DFT results

DFT-PBE gives ScNbN2O (Cmmm) a first-shell Sc bond distance (max.) of 1.873 Å. DFT-PBEsol predicts that cobalt monosilicide (CoSi) (F-43m) has a cell volume per atom of 15.9 Å^3/atom. DFT-PBE predicts that HfTi3O8 (Cm) has a distance from titanium to the closest atom in its first coordination shell of 1.754 Å and a first-shell Ti bond distance (max.) of 2.013 Å. DFT (r2SCAN) predicts that zinc-blende Si0.5Sn0.5 (at 2 GPa) has a volumetric mass density of 4.614 g/cm3, a mean distance to the closest neighbouring atom of 2.579 Å and a smallest separation between any tin atom and another atom of 2.579 Å.